## gaseous PdCl⁻, singlet, anion of: palladium monochloride
ωB97X-D3(BJ) results
Pd–Cl separation: 2.336 angstrom

## gaseous PdCl2, name: palladium dichloride
ωB97X-D3(BJ) results
Pd–Cl interatomic distance (central atom to ligand): 2.208 angstrom
θ(Cl–Pd–Cl): 180 deg